Calculated properties

hcp rhenium (P63/mmc), (0001)-plane biaxial strain: +1.5% by PET-OMAD-S (machine-learned potential) → ΔE vs. the undeformed cell 11.42 meV atom⁻¹, average of the two in-plane principal stresses (tension taken as positive) 8.110 GPa